Simulation summary

Crystal; Space group; System; Functional; Remark; Result
beta-Ga2O3; C2/m; N on O's site, on the O site with 3 Ga neighbours at a mean 1.87 Å, net spin 1 μB at charge +2 and 0 μB at charge +1, in a metastable form at charge +2; DD-r²SCAN; such barriers missed their lab check, and real ones can be far lower; classical electron trapping barrier from configuration-coordinate potential energy curves, defect charge +2 before capture 1.81 eV
zinc-blende SiGe; -; vacancy on the silicon sublattice, an ordered alloy, net spin 2 μB at charge 0 and 3 μB at charge -1, in a metastable form at charge 0; DFT (r2SCAN); "the spin is unsure; from an extrapolated curve; such barriers missed their lab check, and real ones can be far lower"; "classical electron trapping barrier from configuration-coordinate potential energy curves, defect charge 0 before capture 0.64 eV; classical hole trapping barrier from configuration-coordinate potential energy curves, defect charge -1 before capture 0.42 eV"
alpha-quartz SiO2; P3221; As on O's site, net spin 1 μB at charge +2 and 0 μB at charge +1, in a metastable form at charge +2; HISS; "the spin is unsure; one vibration describes it poorly; a lower state was found; such barriers missed their lab check, and real ones can be far lower"; "classical hole trapping barrier from configuration-coordinate potential energy curves, defect charge +1 before capture 0.00 eV; Marcus barrier for hole capture in charge state +1 0.00 eV"
monoclinic HfO2; P21/c; F on O's site next to interstitial H, on the O site with 3 Hf neighbours at a mean 2.08 Å, net spin 0 μB at charge +2 and 1 μB at charge +1; HISS; "one charge is never the lowest (negative U); the pair isn't bound at some charges; from an extrapolated curve; such barriers missed their lab check, and real ones can be far lower"; "classical electron trapping barrier from configuration-coordinate potential energy curves, defect charge +2 before capture 0.07 eV; Marcus-theory energy barrier to electron capture, initial charge +2 0.08 eV"